Calculated properties

beta1-Cu₃Al in Fm3̄m / DFT-r2SCAN / magnetic moment 0.0 μB/atom